Calculated properties

We ran HSE06 ΔSCF on r2SCAN+rVV10 geometries on an F atom (bonded to B; accepting 2 H bonds from O) of intact adsorbed BF3 on amorphous SiO₂ with 4.1 OH groups/nm² (θ = 0.69 nm⁻²) (remark: not checked against measurements; one small patch, and a learned potential made the glass; the surface is metastable, as it has a lower form; at best metastable, as a reacted form is lower) and found that its chemical shift ΔE_b of the fluorine 1s binding energy relative to fluorine bonded to boron in BF₃ vapour is -2.44 eV.
We ran HSE06 ΔSCF on r2SCAN+rVV10 geometries on an F atom (in F4Mo; bonded to Mo; accepting an H bond from O; one of 4 alike) of the adsorbed product of the step O-H* + O-MoF5* → (O)2MoF4* + HF (earlier: MoF6 binds at O-H and loses F as HF) on hydroxylated α-Al2O3(0001), with 15.3 bridging OH per nm² (coverage 0.73 per nm²) (remark: not checked against measurements; the product may have lower forms) and found that its chemical shift ΔE_b of the fluorine 1s binding energy relative to fluorine bonded to molybdenum in MoF₆ vapour is -4.97 eV.